First-principles data

At the r2SCAN meta-GGA level, orthorhombic silver aluminum sulfide AgAlS₂ (space group Pna2₁) shows a first moment of the normalized silver partial phonon density of states of 69 cm⁻¹, a first moment of the normalized aluminum partial phonon density of states of 326 cm⁻¹ and a first moment of the normalized sulfur partial phonon density of states of 262 cm⁻¹.
According to r2SCAN+rVV10, Sc3In3HfSe8 (space group R-3m) has a first moment of the normalized scandium partial phonon density of states of 197 cm⁻¹, a first moment of the normalized indium partial phonon density of states of 53 cm⁻¹, a first moment of the normalized hafnium partial phonon density of states of 104 cm⁻¹ and a first moment of the normalized selenium partial phonon density of states of 136 cm⁻¹.
At the r2SCAN meta-GGA level, cubic ordered Cd₀.₇₅Zn₀.₂₅O (space group P4̄3m) shows a first moment of the normalized cadmium partial phonon density of states of 119 cm⁻¹, a first moment of the normalized zinc partial phonon density of states of 176 cm⁻¹ and a first moment of the normalized oxygen partial phonon density of states of 405 cm⁻¹.
At the r2SCAN+rVV10 level, HgCd3S4 (space group Pmn21) shows a first moment of the normalized mercury partial phonon density of states of 57 cm⁻¹, a first moment of the normalized cadmium partial phonon density of states of 99 cm⁻¹ and a first moment of the normalized sulfur partial phonon density of states of 248 cm⁻¹.
According to r2SCAN+rVV10, ZnIn2SnAs4 (space group I-42m) has a first moment of the normalized zinc partial phonon density of states of 143 cm⁻¹, a first moment of the normalized indium partial phonon density of states of 123 cm⁻¹, a first moment of the normalized tin partial phonon density of states of 135 cm⁻¹ and a first moment of the normalized arsenic partial phonon density of states of 174 cm⁻¹.
According to r2SCAN+rVV10, trigonal TiP₂O₆F₂ (space group P3̄) has a first moment of the normalized titanium partial phonon density of states of 328 cm⁻¹, a first moment of the normalized phosphorus partial phonon density of states of 651 cm⁻¹, a first moment of the normalized oxygen partial phonon density of states of 520 cm⁻¹ and a first moment of the normalized fluorine partial phonon density of states of 376 cm⁻¹.
According to r2SCAN meta-GGA, monoclinic AgSbS₂ (space group C2/c) has a first moment of the normalized silver partial phonon density of states of 70 cm⁻¹, a first moment of the normalized antimony partial phonon density of states of 112 cm⁻¹ and a first moment of the normalized sulfur partial phonon density of states of 226 cm⁻¹.
At the r2SCAN meta-GGA level, rhombohedral Ba₂Mg₁₇ intermetallic (space group R3̄m) shows a first moment of the normalized barium partial phonon density of states of 75 cm⁻¹ and a first moment of the normalized magnesium partial phonon density of states of 173 cm⁻¹.
According to r2SCAN+U, tetragonal strontium yttrium manganese oxide Sr₂YMn₃O₈ (space group P4/mmm) has a first moment of the normalized strontium partial phonon density of states of 128 cm⁻¹, a first moment of the normalized yttrium partial phonon density of states of 171 cm⁻¹, a first moment of the normalized manganese partial phonon density of states of 289 cm⁻¹ and a first moment of the normalized oxygen partial phonon density of states of 366 cm⁻¹.
At the r2SCAN meta-GGA level, tetragonal radium lead oxide Ra₂PbO₄ (space group I4/mmm) shows a first moment of the normalized radium partial phonon density of states of 75 cm⁻¹, a first moment of the normalized lead partial phonon density of states of 145 cm⁻¹ and a first moment of the normalized oxygen partial phonon density of states of 300 cm⁻¹.
According to r2SCAN+rVV10, rhombohedral AlGeSe (space group R3̄m) has a first moment of the normalized aluminum partial phonon density of states of 292 cm⁻¹, a first moment of the normalized germanium partial phonon density of states of 196 cm⁻¹ and a first moment of the normalized selenium partial phonon density of states of 140 cm⁻¹.
According to r2SCAN meta-GGA, rhombohedral Ca₆N₂Se₃ (space group R3̄c) has a first moment of the normalized calcium partial phonon density of states of 191 cm⁻¹, a first moment of the normalized nitrogen partial phonon density of states of 398 cm⁻¹ and a first moment of the normalized selenium partial phonon density of states of 120 cm⁻¹.
According to r2SCAN meta-GGA, monoclinic Ca₂Bi₂O₂S₃ (space group C2/m) has a first moment of the normalized calcium partial phonon density of states of 192 cm⁻¹, a first moment of the normalized bismuth partial phonon density of states of 91 cm⁻¹, a first moment of the normalized oxygen partial phonon density of states of 368 cm⁻¹ and a first moment of the normalized sulfur partial phonon density of states of 186 cm⁻¹.
According to r2SCAN+rVV10, rhombohedral C₃H₉AlO₉ (space group R3̄) has a first moment of the normalized aluminum partial phonon density of states of 425 cm⁻¹, a first moment of the normalized hydrogen partial phonon density of states of 1662 cm⁻¹, a first moment of the normalized carbon partial phonon density of states of 914 cm⁻¹ and a first moment of the normalized oxygen partial phonon density of states of 489 cm⁻¹.
According to r2SCAN meta-GGA, monoclinic Cu₂CdGeTe₂S₂ (space group C2) has a first moment of the normalized copper partial phonon density of states of 114 cm⁻¹, a first moment of the normalized cadmium partial phonon density of states of 94 cm⁻¹, a first moment of the normalized germanium partial phonon density of states of 185 cm⁻¹, a first moment of the normalized tellurium partial phonon density of states of 115 cm⁻¹ and a first moment of the normalized sulfur partial phonon density of states of 255 cm⁻¹.
At the r2SCAN+rVV10 level, rhombohedral platinum telluride Pt₂Te₃ (space group R3̄m) shows a first moment of the normalized platinum partial phonon density of states of 123 cm⁻¹ and a first moment of the normalized tellurium partial phonon density of states of 128 cm⁻¹.
According to r2SCAN meta-GGA, D023 MnPd₃ (space group I4/mmm) has a first moment of the normalized manganese partial phonon density of states of 167 cm⁻¹ and a first moment of the normalized palladium partial phonon density of states of 140 cm⁻¹.
According to r2SCAN meta-GGA, tetragonal titanium platinum bismuth antimonide Ti₃Pt₄Bi₂Sb₂ (space group I4̄2m) has a first moment of the normalized titanium partial phonon density of states of 230 cm⁻¹, a first moment of the normalized platinum partial phonon density of states of 118 cm⁻¹, a first moment of the normalized bismuth partial phonon density of states of 105 cm⁻¹ and a first moment of the normalized antimony partial phonon density of states of 154 cm⁻¹.
At the r2SCAN meta-GGA level, monoclinic Er(SeO₃)F (space group P2₁/c) shows a first moment of the normalized erbium partial phonon density of states of 134 cm⁻¹, a first moment of the normalized selenium partial phonon density of states of 266 cm⁻¹, a first moment of the normalized oxygen partial phonon density of states of 434 cm⁻¹ and a first moment of the normalized fluorine partial phonon density of states of 305 cm⁻¹.
According to r2SCAN meta-GGA, monoclinic calcium copper zirconium sulfide Ca₂Cu₂ZrS₅ (space group C2/m) has a first moment of the normalized calcium partial phonon density of states of 148 cm⁻¹, a first moment of the normalized copper partial phonon density of states of 125 cm⁻¹, a first moment of the normalized zirconium partial phonon density of states of 143 cm⁻¹ and a first moment of the normalized sulfur partial phonon density of states of 240 cm⁻¹.
At the r2SCAN meta-GGA level, orthorhombic barium zinc oxide BaZnO₂ (space group Pnma) shows a first moment of the normalized barium partial phonon density of states of 105 cm⁻¹, a first moment of the normalized zinc partial phonon density of states of 174 cm⁻¹ and a first moment of the normalized oxygen partial phonon density of states of 348 cm⁻¹.
According to r2SCAN+U, KCaUCl6 (space group P-31c) has a first moment of the normalized potassium partial phonon density of states of 98 cm⁻¹, a first moment of the normalized calcium partial phonon density of states of 184 cm⁻¹, a first moment of the normalized uranium partial phonon density of states of 80 cm⁻¹ and a first moment of the normalized chlorine partial phonon density of states of 141 cm⁻¹.
At the r2SCAN meta-GGA level, trigonal magnesium ruthenium iridium oxide MgRuIrO₆ (space group P3̄1c) shows a first moment of the normalized magnesium partial phonon density of states of 355 cm⁻¹, a first moment of the normalized ruthenium partial phonon density of states of 237 cm⁻¹, a first moment of the normalized iridium partial phonon density of states of 192 cm⁻¹ and a first moment of the normalized oxygen partial phonon density of states of 456 cm⁻¹.
At the r2SCAN meta-GGA level, ZrAuIn (space group F-43m) shows a first moment of the normalized zirconium partial phonon density of states of 166 cm⁻¹, a first moment of the normalized gold partial phonon density of states of 111 cm⁻¹ and a first moment of the normalized indium partial phonon density of states of 131 cm⁻¹.
According to r2SCAN meta-GGA, monoclinic strontium gallium ruthenium oxide Sr₆Ga₂RuO₁₂ (space group C2/m) has a mean vibrational frequency of 287 cm⁻¹, a θD (from mean phonon frequency) of 551 K, a maximum phonon gap width Δω_max of 15 cm⁻¹, a zero-point energy correction of 53.4 meV/atom and a constant-volume specific heat capacity at 298 K of 0.455 J/g·K.
At the r2SCAN meta-GGA level, CaLaGaO4 (space group Pnma) shows a first moment of the normalized calcium partial phonon density of states of 235 cm⁻¹, a first moment of the normalized lanthanum partial phonon density of states of 133 cm⁻¹, a first moment of the normalized gallium partial phonon density of states of 247 cm⁻¹ and a first moment of the normalized oxygen partial phonon density of states of 397 cm⁻¹.
According to r2SCAN+rVV10, monoclinic NiPSe₃ (space group C2/m) has a first moment of the normalized nickel partial phonon density of states of 153 cm⁻¹, a first moment of the normalized phosphorus partial phonon density of states of 376 cm⁻¹ and a first moment of the normalized selenium partial phonon density of states of 147 cm⁻¹.
According to r2SCAN+rVV10, orthorhombic CuMoTeO₆ (space group P2₁2₁2) has a first moment of the normalized copper partial phonon density of states of 198 cm⁻¹, a first moment of the normalized molybdenum partial phonon density of states of 279 cm⁻¹, a first moment of the normalized tellurium partial phonon density of states of 177 cm⁻¹ and a first moment of the normalized oxygen partial phonon density of states of 433 cm⁻¹.
According to r2SCAN meta-GGA, rhombohedral strontium technetium oxide SrTc₂O₈ (space group R3̄) has a first moment of the normalized strontium partial phonon density of states of 120 cm⁻¹, a first moment of the normalized technetium partial phonon density of states of 295 cm⁻¹ and a first moment of the normalized oxygen partial phonon density of states of 435 cm⁻¹.
According to r2SCAN+U, tetragonal bismuth chromium titanium oxide BiCrTiO₆ (space group P4₂nm) has a first moment of the normalized bismuth partial phonon density of states of 153 cm⁻¹, a first moment of the normalized chromium partial phonon density of states of 305 cm⁻¹, a first moment of the normalized titanium partial phonon density of states of 281 cm⁻¹ and a first moment of the normalized oxygen partial phonon density of states of 436 cm⁻¹.
According to r2SCAN+rVV10, orthorhombic Ag₂CdSnSe₂S₂ (space group Fmm2) has a first moment of the normalized silver partial phonon density of states of 71 cm⁻¹, a first moment of the normalized cadmium partial phonon density of states of 94 cm⁻¹, a first moment of the normalized tin partial phonon density of states of 141 cm⁻¹, a first moment of the normalized selenium partial phonon density of states of 145 cm⁻¹ and a first moment of the normalized sulfur partial phonon density of states of 246 cm⁻¹.
According to r2SCAN meta-GGA, cubic calcium lanthanum phosphide Ca₃LaP₃ (space group P2₁3) has a first moment of the normalized calcium partial phonon density of states of 171 cm⁻¹, a first moment of the normalized lanthanum partial phonon density of states of 106 cm⁻¹ and a first moment of the normalized phosphorus partial phonon density of states of 215 cm⁻¹.